formula  space group  system  theory  result  lab value
InGaAl4As4P2  Cm  -  r2SCAN meta-GGA  onset of strong absorption (10 per μm) 2.920 eV; reflectance at 589 nm 29.59 %; refractive index at 589 nm 3.383; extinction coefficient at 589 nm 0.085; refractive index at 193 nm 1.397; extinction coefficient at 193 nm 2.782  -
CaSn2Te3  P-3m1  -  GGA-PBEsol  onset of strong absorption (10 per μm) 1.349 eV; reflectance at 589 nm 58.07 %; refractive index at 589 nm 5.601; extinction coefficient at 589 nm 3.139; refractive index at 193 nm 1.077; extinction coefficient at 193 nm 1.611  -
4H-SnS2  P6_3mc  uniaxial strain ε = +1% along [11-20]  rev-vdW-DF2  onset of strong absorption (10 per μm) 2.024 eV; reflectance at 589 nm 32.85 %; refractive index at 589 nm 3.595; extinction coefficient at 589 nm 0.549; refractive index at 193 nm 1.840; extinction coefficient at 193 nm 2.796  unstrained SnS2 (P-3m1): refractive index = 2.16 (at 589 nm, least principal value)
La7YO12  Pm  3 GPa  HSE06 hybrid DFT  onset of strong absorption (10 per μm) 5.359 eV; reflectance at 589 nm 13.03 %; refractive index at 589 nm 2.130; extinction coefficient at 589 nm 0.000; refractive index at 193 nm 2.784; extinction coefficient at 193 nm 0.518  -
tetragonal Bi4Ti3O12  -  5 GPa  r2SCAN meta-GGA  onset of strong absorption (10 per μm) 3.621 eV; reflectance at 589 nm 22.34 %; refractive index at 589 nm 2.793; extinction coefficient at 589 nm 0.000; refractive index at 193 nm 2.521; extinction coefficient at 193 nm 1.840  Bi4Ti3O12 (phase not stated) at ambient pressure: refractive index = 2.59 (single crystal)
Sn3PbO8  Pm  +2% biaxial strain in the (001) plane  GGA-PBEsol  onset of strong absorption (10 per μm) 2.248 eV; reflectance at 589 nm 20.15 %; refractive index at 589 nm 2.553; extinction coefficient at 589 nm 0.406; refractive index at 193 nm 2.174; extinction coefficient at 193 nm 0.533  -
Pb3Cl2Br4  P-3m1  -  HSE12s  onset of strong absorption (10 per μm) 4.497 eV; reflectance at 589 nm 14.35 %; refractive index at 589 nm 2.220; extinction coefficient at 589 nm 0.000; refractive index at 193 nm 2.420; extinction coefficient at 193 nm 2.417  -
CsLi3Ta4S12  Im-3  -  TPSSh  onset of strong absorption (10 per μm) 0.652 eV; reflectance at 589 nm 42.74 %; refractive index at 589 nm 3.722; extinction coefficient at 589 nm 1.925; refractive index at 193 nm 1.670; extinction coefficient at 193 nm 0.939  -
Pb3MoO6  C2/m  under biaxial strain of -1% in the (001) plane  GGA-PBEsol  onset of strong absorption (10 per μm) 1.963 eV; reflectance at 589 nm 36.14 %; refractive index at 589 nm 3.865; extinction coefficient at 589 nm 0.737; refractive index at 193 nm 2.030; extinction coefficient at 193 nm 1.447  -
Aurivillius-phase BaBi2Ta2O9  I4/mmm  -  r2SCAN meta-GGA  onset of strong absorption (10 per μm) 3.988 eV; reflectance at 589 nm 18.01 %; refractive index at 589 nm 2.475; extinction coefficient at 589 nm 0.000; refractive index at 193 nm 2.220; extinction coefficient at 193 nm 1.724  -
Tl4CdHgSi2Se8  P-42m  at the lattice parameters of Tl4CdHgSi2Te8  r2SCAN meta-GGA  onset of strong absorption (10 per μm) 1.940 eV; reflectance at 589 nm 28.14 %; refractive index at 589 nm 3.105; refractive index at 193 nm 1.695; extinction coefficient at 193 nm 1.595  -
SrO  P63/mmc  +2% biaxial strain in the (11-20) plane  WC  onset of strong absorption (10 per μm) 3.636 eV; reflectance at 589 nm 12.87 %; refractive index at 589 nm 2.119; extinction coefficient at 589 nm 0.000; refractive index at 193 nm 2.141; extinction coefficient at 193 nm 0.574  unstrained SrO (Fm-3m): refractive index = 1.87 (average index)